Relaxed structures from a DFT study of these cases:
- the sublimation Ni3(hfac)6(s) → Ni3(hfac)6(g); molecular crystal, an ordered model of a disordered crystal
- the sublimation 1/3 Ni3(hfac)6(s) → NiC10F12H2O4(g); molecular crystal, an ordered model of a disordered crystal
- solid Ni3(hfac)6; molecular crystal, an ordered model of a disordered crystal
- gaseous Ni3(hfac)6; an ordered model of a disordered crystal
- gaseous NiC10F12H2O4, the monomer of Ni3(hfac)6; an ordered model of a disordered crystal

They can include metastable forms, forms that only their symmetry keeps from distorting, and reference structures, such as a clean host or a free molecule. Many lattices were held, and may come from another functional.

The crystal (NiC10F12H2O4, net moment 24 μB), relaxed in rev-vdW-DF2 with the lattice free:
{"group": "P2_1/c", "cell": {"a": 17.481, "b": 15.985, "c": 16.919, "beta": 114.78}, "sites": [["C", "4e", 0, 0.0476, 0.1395], ["C", "4e", 0.0019, 0.19, 0.8318], ["C", "4e", 0.0177, 0.5379, 0.6412], ["C", "4e", 0.0334, 0.0989, 0.8464], ["C", "4e", 0.0416, 0.0296, 0.3805], ["C", "4e", 0.0485, 0.5517, 0.1314], ["C", "4e", 0.0564, 0.6087, 0.0727], ["C", "4e", 0.0589, 0.1094, 0.1216], ["C", "4e", 0.129, 0.6981, 0.0028], ["C", "4e", 0.1326, 0.6335, 0.0719], ["C", "4e", 0.2317, 0.1934, 0.59], ["C", "4e", 0.2427, 0.1325, 0.6645], ["C", "4e", 0.2548, 0.6699, 0.3721], ["C", "4e", 0.2581, 0.168, 0.7451], ["C", "4e", 0.2586, 0.0101, 0.3451], ["C", "4e", 0.2625, 0.5988, 0.5043], ["C", "4e", 0.2632, 0.1234, 0.8182], ["C", "4e", 0.2802, 0.6667, 0.4613], ["C", "4e", 0.2814, 0.7451, 0.3329], ["C", "4e", 0.2869, 0.1745, 0.9025], ["C", "4e", 0.3007, 0.5993, 0.6049], ["C", "4e", 0.3028, 0.0093, 0.4455], ["C", "4e", 0.379, 0.0535, 0.4822], ["C", "4e", 0.4198, 0.0697, 0.5711], ["C", "4e", 0.4269, 0.5736, 0.2883], ["C", "4e", 0.4501, 0.6546, 0.1774], ["C", "4e", 0.4603, 0.541, 0.382], ["C", "4e", 0.4776, 0.623, 0.2628], ["C", "4e", 0.4899, 0.2171, 0.338], ["C", "4e", 0.4937, 0.1319, 0.6015], ["F", "4e", 0.0186, 0.1391, 0.0385], ["F", "4e", 0.0361, 0.7069, 0.7552], ["F", "4e", 0.0451, 0.5501, 0.8553], ["F", "4e", 0.0506, 0.7071, 0.9388], ["F", "4e", 0.0553, 0.7051, 0.6348], ["F", "4e", 0.0662, 0.2447, 0.8688], ["F", "4e", 0.0671, 0.0813, 0.3326], ["F", "4e", 0.0792, 0.1756, 0.1766], ["F", "4e", 0.0978, 0.0373, 0.4654], ["F", "4e", 0.1317, 0.0732, 0.1282], ["F", "4e", 0.1496, 0.2194, 0.5524], ["F", "4e", 0.1543, 0.7259, 0.5421], ["F", "4e", 0.1814, 0.6768, 0.9658], ["F", "4e", 0.1937, 0.5442, 0.8131], ["F", "4e", 0.2191, 0.7319, 0.7558], ["F", "4e", 0.2279, 0.0885, 0.3169], ["F", "4e", 0.2396, 0.245, 0.887], ["F", "4e", 0.2411, 0.5811, 0.6338], ["F", "4e", 0.2493, 0.1564, 0.5278], ["F", "4e", 0.2781, 0.1306, 0.966], ["F", "4e", 0.2809, 0.2375, 0.1184], ["F", "4e", 0.3025, 0.6879, 0.8867], ["F", "4e", 0.3139, 0.5085, 0.81], ["F", "4e", 0.3356, 0.6743, 0.6394], ["F", "4e", 0.3501, 0.7247, 0.3174], ["F", "4e", 0.3622, 0.5401, 0.6366], ["F", "4e", 0.3694, 0.1986, 0.9324], ["F", "4e", 0.4087, 0.5644, 0.4202], ["F", "4e", 0.4205, 0.1743, 0.3352], ["F", "4e", 0.4493, 0.6154, 0.8167], ["F", "4e", 0.4612, 0.0687, 0.0673], ["F", "4e", 0.4615, 0.2232, 0.7752], ["F", "4e", 0.4619, 0.0443, 0.8814], ["F", "4e", 0.4642, 0.2114, 0.6004], ["F", "4e", 0.466, 0.6309, 0.9521], ["F", "4e", 0.4735, 0.7447, 0.5841], ["H", "4e", 0.0013, 0.1351, 0.4767], ["H", "4e", 0.0746, 0.5575, 0.635], ["H", "4e", 0.2666, 0.2356, 0.7516], ["H", "4e", 0.3159, 0.7192, 0.5003], ["H", "4e", 0.4037, 0.0812, 0.439], ["H", "4e", 0.4602, 0.1407, 0.1888], ["Ni", "4e", 0.1544, 0.5191, 0.3463], ["Ni", "4e", 0.2285, 0.5337, 0.2246], ["Ni", "4e", 0.3122, 0.5403, 0.1095], ["O", "4e", 0.0605, 0.5832, 0.3503], ["O", "4e", 0.1038, 0.089, 0.842], ["O", "4e", 0.107, 0.5143, 0.1949], ["O", "4e", 0.2071, 0.6107, 0.1239], ["O", "4e", 0.2103, 0.6149, 0.3155], ["O", "4e", 0.219, 0.5342, 0.4717], ["O", "4e", 0.2318, 0.0552, 0.6426], ["O", "4e", 0.2536, 0.0445, 0.824], ["O", "4e", 0.2637, 0.5276, 0.9839], ["O", "4e", 0.3514, 0.5494, 0.2391], ["O", "4e", 0.3839, 0.6367, 0.1107], ["O", "4e", 0.4012, 0.0428, 0.6318]]}

A free molecule (30 C, 36 F, 6 H, 3 Ni and 12 O atoms, net moment 6 μB), relaxed in rev-vdW-DF2:
87
pbc="F F F"
H -3.284 -3.701 4.74
H 5.705 3.491 -1.665
H -5.007 -0.566 -1.509
H -0.135 1.267 -5.064
H -0.357 2.75 3.342
H 3.032 -3.093 0.067
F -5.883 -1.82 3.293
F -4.783 -0.242 4.354
F -5.032 -2.215 5.283
F -1.685 -5.412 4.972
F 0.226 -4.574 4.281
F -0.914 -5.933 2.984
F 4.56 4.157 1.722
F 3.58 5.664 0.456
F 5.661 5.087 0.062
F 6.497 2.174 -3.445
F 4.78 1.417 -4.587
F 5.747 0.141 -3.079
F -5.635 -3.95 -0.052
F -4.608 -4.09 -1.992
F -6.175 -2.583 -1.684
F 1.464 3.47 -5.823
F -0.641 3.845 -5.306
F 0.952 5.005 -4.335
F -0.328 -1.022 4.46
F -1.864 0.538 4.637
F 0.236 1.008 5.084
F -3.133 2.345 -0.144
F -2.253 1.727 -2.061
F -4.433 1.709 -1.796
F -0.598 -4.511 -0.517
F 1.148 -4.942 0.75
F 1.403 -4.651 -1.412
F -1.57 -1.229 -2.86
F 0.432 -1.99 -3.351
F -0.78 -1.004 -4.897
F 0.871 4.688 1.956
F -1.285 4.626 1.531
F 0.159 4.569 -0.122
F 4.538 -1.333 1.72
F 4.953 -1.416 -0.437
F 4.543 0.513 0.533
O -3.199 -1.299 2.42
O -1.148 -3.293 2.207
O -3.148 -2.833 0.096
O 2.758 3.096 -0.146
O 3.31 1.238 -2.259
O 1.23 3.077 -2.61
O -0.289 -0.289 1.968
C -2.887 -3.198 3.863
C 4.739 3.02 -1.503
C -4.139 -0.895 -0.945
C 0.239 1.416 -4.053
C -0.269 2.058 2.505
C 2.268 -2.314 0.067
C -3.526 -2.042 3.401
C -1.735 -3.713 3.254
C 3.921 3.495 -0.469
C 4.383 1.926 -2.297
C -4.044 -2.259 -0.585
C 0.719 2.7 -3.699
C -0.359 0.69 2.787
C -3.144 0.024 -0.657
C 0.942 -2.72 -0.109
C 0.175 0.365 -3.158
C -0.071 2.607 1.235
C 2.696 -0.996 0.252
O -2.078 -0.198 0.033
O -0.098 -1.973 -0.149
O 0.603 0.375 -1.94
O 0.071 1.975 0.129
O 1.986 0.068 0.276
C -4.814 -1.573 4.105
C -1.027 -4.926 3.886
C 4.444 4.618 0.447
C 5.372 1.417 -3.362
C -5.138 -3.229 -1.086
C 0.622 3.786 -4.796
C -0.578 0.292 4.262
C -3.258 1.464 -1.172
C 0.702 -4.23 -0.317
C -0.44 -0.974 -3.586
C -0.067 4.148 1.135
C 4.205 -0.795 0.512
Ni -1.823 -1.839 1.149
Ni 1.779 1.819 -1.204
Ni 0.008 -0.002 0.024

A free molecule (30 C, 36 F, 6 H, 3 Ni and 12 O atoms, net moment 6 μB), relaxed in rev-vdW-DF2:
87
pbc="F F F"
H -3.526 -3.814 4.611
H 5.706 3.538 -1.805
H -4.906 -0.492 -1.447
H -0.087 1.153 -5.011
H -0.524 2.749 3.383
H 3.136 -3.094 0.043
F -5.926 -1.704 3.072
F -4.827 -0.283 4.339
F -5.274 -2.298 5.086
F -1.181 -6.065 2.946
F -1.975 -5.544 4.926
F 0.008 -4.824 4.317
F 4.567 4.337 1.616
F 3.68 5.789 0.223
F 5.749 5.112 -0.066
F 6.502 2.092 -3.494
F 4.697 1.806 -4.719
F 5.462 0.159 -3.482
F -5.199 -4.268 -0.455
F -4.694 -3.486 -2.446
F -6.252 -2.508 -1.239
F 1.157 4.858 -4.484
F 0.86 3.272 -5.974
F -0.856 4.048 -4.837
F 0.194 0.832 5.158
F -0.782 -1.024 4.504
F -1.953 0.825 4.688
F -2.993 2.358 0.017
F -2.144 1.795 -1.93
F -4.321 1.794 -1.639
F 1.491 -4.719 -1.263
F -0.506 -4.542 -0.368
F 1.245 -4.93 0.909
F -1.474 -1.325 -2.788
F 0.569 -2.037 -3.181
F -0.613 -1.141 -4.801
F 0.988 4.642 1.984
F -1.188 4.65 1.681
F 0.157 4.554 -0.052
F 4.808 -1.457 1.426
F 4.958 -1.23 -0.754
F 4.618 0.532 0.514
O -3.174 -1.302 2.437
O -1.18 -3.353 2.28
O -3.08 -2.821 0.105
O 2.815 3.157 -0.178
O 3.294 1.277 -2.287
O 1.171 3.072 -2.583
O -0.236 -0.303 2.066
C -3.044 -3.282 3.795
C 4.748 3.066 -1.603
C -4.04 -0.845 -0.892
C 0.263 1.343 -3.998
C -0.341 2.051 2.566
C 2.367 -2.323 0.082
C -3.603 -2.081 3.351
C -1.861 -3.804 3.255
C 3.964 3.554 -0.549
C 4.361 1.969 -2.378
C -3.958 -2.221 -0.574
C 0.679 2.654 -3.666
C -0.419 0.684 2.857
C -3.04 0.055 -0.574
C 1.037 -2.739 -0.023
C 0.231 0.312 -3.078
C -0.048 2.596 1.313
C 2.792 -0.998 0.238
O -1.977 -0.203 0.109
O -0.007 -1.996 -0.031
O 0.643 0.37 -1.856
O 0.167 1.958 0.223
O 2.075 0.056 0.319
C -4.917 -1.587 3.984
C -1.252 -5.076 3.874
C 4.504 4.713 0.312
C 5.278 1.5 -3.523
C -5.047 -3.14 -1.175
C 0.469 3.734 -4.753
C -0.748 0.314 4.32
C -3.142 1.513 -1.038
C 0.796 -4.256 -0.183
C -0.325 -1.058 -3.481
C -0.013 4.135 1.216
C 4.315 -0.775 0.355
Ni -1.764 -1.863 1.211
Ni 1.802 1.855 -1.171
Ni 0.097 -0.02 0.119

A free molecule (10 C, 12 F, 2 H, 1 Ni and 4 O atoms, net moment 2 μB), relaxed in rev-vdW-DF2:
29
pbc="F F F"
H -3.423 1.712 -1.626
H 3.263 -1.182 2.29
F -3.262 1.045 2.005
F -4.189 -0.691 1.027
F -4.663 1.34 0.34
F -2.814 2.429 -3.789
F -1.598 0.829 -4.677
F -0.629 2.631 -3.873
F 2.234 2.367 2.272
F 3.768 2.088 0.723
F 3.945 1.043 2.647
F 1.089 -4.159 1.958
F 2.628 -4.249 0.391
F 3.148 -3.535 2.403
O -1.528 -0.274 0.282
O -0.383 0.443 -2.177
O 1.406 0.68 0.227
O 0.874 -2.074 0.134
C -2.537 1.132 -1.384
C 2.5 -1.011 1.536
C -2.476 0.456 -0.161
C -1.494 1.054 -2.313
C 2.25 0.295 1.102
C 1.81 -2.102 1
C -3.668 0.544 0.811
C -1.642 1.75 -3.678
C 3.064 1.459 1.699
C 2.178 -3.527 1.451
Ni 0.149 -0.494 -0.619

A free molecule (10 C, 12 F, 2 H, 1 Ni and 4 O atoms, net moment 2 μB), relaxed in rev-vdW-DF2:
29
pbc="F F F"
H 1.731 2.932 2.394
H -2.003 -3.254 -1.653
F -1.564 1.578 3.314
F -1.907 3.344 2.051
F -0.286 3.351 3.532
F 3.996 3.031 1.743
F 4.045 2.92 -0.451
F 4.516 1.142 0.752
F -0.208 -3.678 1.531
F 1.188 -4.196 -0.086
F -0.923 -4.784 -0.227
F -3.745 -0.227 -2.862
F -2.277 -0.823 -4.385
F -3.425 -2.354 -3.304
O -0.626 1.27 0.705
O 1.963 1.044 -0.35
O 0.414 -1.522 -0.125
O -1.122 -0.046 -1.951
C 1.354 2.294 1.601
C -1.416 -2.367 -1.432
C -0.011 1.992 1.558
C 2.237 1.815 0.628
C -0.376 -2.451 -0.5
C -1.697 -1.174 -2.106
C -0.949 2.578 2.632
C 3.717 2.235 0.676
C -0.081 -3.799 0.185
C -2.803 -1.151 -3.176
Ni 0.254 0.301 -0.694

A free molecule (10 C, 12 F, 2 H, 1 Ni and 4 O atoms), relaxed in rev-vdW-DF2:
29
pbc="F F F"
H -3.66 1.183 -1.904
H 3.661 -1.182 1.903
F -4.292 -0.924 1.087
F -3.881 -2.27 -0.601
F -5.076 -0.453 -0.91
F -2.786 3.013 -3.153
F -0.725 2.497 -3.711
F -1.101 3.879 -2.044
F 3.851 2.292 0.675
F 4.283 0.998 -1.048
F 5.067 0.482 0.938
F 0.724 -2.568 3.668
F 1.14 -3.906 1.975
F 2.799 -3.036 3.122
O -1.71 -0.663 0.093
O -0.394 1.336 -1.192
O 1.704 0.671 -0.081
O 0.397 -1.348 1.182
C -2.735 0.882 -1.423
C 2.735 -0.882 1.423
C -2.717 -0.196 -0.54
C -1.551 1.571 -1.683
C 2.712 0.208 0.555
C 1.555 -1.584 1.669
C -4.011 -0.968 -0.24
C -1.545 2.756 -2.661
C 3.998 1.002 0.278
C 1.559 -2.789 2.622
Ni -0.001 -0.001 0.001

A free molecule (10 C, 12 F, 2 H, 1 Ni and 4 O atoms), relaxed in rev-vdW-DF2:
29
pbc="F F F"
H 3.576 -2.369 -0.119
H -3.613 2.314 0.116
F 3.073 -1.063 3.197
F 3.644 -2.935 2.196
F 1.669 -2.751 3.138
F 3.939 -2.284 -2.467
F 3.345 -0.26 -3.075
F 2.042 -1.971 -3.526
F -3.829 2.69 -2.219
F -2.848 1.081 -3.345
F -1.783 2.966 -2.968
F -3.973 2.21 2.466
F -3.155 0.32 3.227
F -1.998 2.178 3.426
O 0.96 -0.848 1.307
O 1.097 -0.512 -1.387
O -0.988 0.817 -1.322
O -1.095 0.507 1.376
C 2.671 -1.77 -0.091
C -2.7 1.728 0.085
C 2.024 -1.529 1.12
C 2.15 -1.226 -1.264
C -2.061 1.484 -1.131
C -2.153 1.213 1.259
C 2.609 -2.083 2.428
C 2.878 -1.444 -2.6
C -2.642 2.061 -2.432
C -2.832 1.485 2.611
Ni -0.008 -0.01 -0.008
